Computed values

ordered Cd₀.₅Zn₀.₅O (space group No. 65), In atom occupying a Cd lattice site (In_Cd), substituted fraction x = 1/8; vdW-DF-C09; theoretical occupied-unoccupied gap: 0.000 eV
ordered In₀.₂₅Al₀.₇₅As(112̄0) slab (space group No. 156), film thickness 10.2 Å; DFT-HSE06; CBM depth below vacuum: 3.64 eV
NiCuS4 (space group C2/c); r2SCAN+rVV10; mean atomic volume: 17.3 Å3/atom
K₂SCl₆ (space group No. 225); PET-MAD-S 1.6+D3(BJ) (machine-learned potential); aggregate compressional wave velocity VP: 4.054 km s⁻¹; aggregate shear-wave velocity VS: 2.446 km s⁻¹; Debye temperature from elastic wave velocities: 276.7 K
HfMn (space group No. 227), Ta atom occupying a Hf lattice site (Ta_Hf), substituted fraction x = 1/12; DFT-r2SCAN (remark: doubtful: the cells may be in different spin or electronic states, so their differences needn't come from the stated change); unit-cell parameter a: 11.87 Å; ⟨d⟩ from the doped site to its 14 NNs: 3.056 Å; ΔV_atom/V_atom: 9.425 %
LaPd2Au (space group Pmma), (001) surface, 6.8 Å film; vdW-DF; work function φ: 3.38 eV
Ge₃Te₄(110) slab (space group No. 12), film thickness 11.4 Å; GAM (remark: doubtful: it includes the strain energy of another functional's geometry); surface energy σ: -0.11 J m-2
ordered Mg₀.₁₂₅Zn₀.₈₇₅O (space group No. 5); DFT-HSE06; theoretical largest eigenvalue gap in the neighborhood of the Fermi level: 2.709 eV; theoretical occupied-unoccupied gap: 2.709 eV